[r²SCAN+rVV10 shifted to the HSE06 gap] Tl4Nd3DyS8 [No. 166]: refractive index n (λ → ∞) = 2.58, high-frequency dielectric constant = 6.68, real part of the complex refractive index at 589 nm = 2.77, static electronic birefringence = 0.041, birefringence Δn at 589 nm = 0.053, E_onset (direct absorption, α = 1/μm) = 2.98 eV